DFT results

Ru(CH₂CHCHCH₂)(CO)₃ adsorbed on Ru(0001) with an H precoverage of 10.1 nm⁻², slab area 1.59 × 10⁻¹⁴ cm² per cell by rev-vdW-DF2 (remark: a ligand is bound by another atom than usual; the search may have missed a lower arrangement of the layer) -> nearest-neighbour distance from adsorbate Ru to surface Ru 2.61 Å, minimum bond length from adsorbed-species carbon to surface ruthenium 1.91 Å, longest ruthenium-carbon bond length in the adsorbate 2.28 Å, maximum C-C bond length within the adsorbate 1.45 Å, longest carbon-oxygen bond length in the adsorbate 1.26 Å, r(Ru–O) within the adsorbate 2.14 Å